| compound | space group | case | method | remark | result |
|---|---|---|---|---|---|
| YAgS2 | Pnma | (100) surface, ending in S over Ag, from the bulk band edges | HSE06 | - | CBM depth below vacuum 3.90 eV |
| NaY(PO4)F | C2/m, #12 | Zr_Y center | r2SCAN with HSE06 band edges | - | (0/+) thermodynamic transition level above the valence band edge 5.39 eV; (0/+) thermodynamic transition level below the conduction band edge 2.12 eV; (-/0) thermodynamic transition level above the valence band edge 6.92 eV; (-/0) thermodynamic transition level below the conduction band edge 0.60 eV |
| PdHfF6 | R-3 | (10-11) surface, ending in half a plane of Pd over F, from the bulk band edges | HSE06 | - | IP 9.57 eV |
| CrB-type HfAl | - | (001) face, terminated by HfAl over HfAl | r²SCAN | - | tensile surface stress τ averaged over in-plane directions 1.9 N/m |
| Au2InGa2 | P63/mmc, #194 | (10-10) face, terminated by half a layer of In over AuGa | r²SCAN | - | workfunction 4.13 eV |
| alpha-aluminum oxide | - | v_O–C_Al | r²SCAN | a lower state of C_Al–v_O(+4) may be missing; C_Al–v_O(+4) may not be converged; C_Al–v_O can rearrange into a lower defect | binding energy for (C_Al–v_O)•••• formed from C_Al•• + v_O•• (> 0 is attractive) 0.20 eV |
| magnesium orthovanadate (Mg3V2O8) | R-3m, #166 | F_O center, 18h site at (0.15, 0.85, 0.58) | r2SCAN with HSE06 band edges | - | emission FWHM at room temperature for hole capture in charge state 0 0.73 eV |
| BiIn2Se4 | P4/nnc, #126 | H_i center, at the allowed chemical potentials that minimize its formation energy | r2SCAN+rVV10 with HSE06 band edges | - | formation energy in the +1 charge state with the Fermi level at the valence band maximum 0.39 eV; formation energy in the 0 charge state with the Fermi level at the valence band maximum 1.64 eV; formation energy in the -1 charge state with the Fermi level at the valence band maximum 3.34 eV |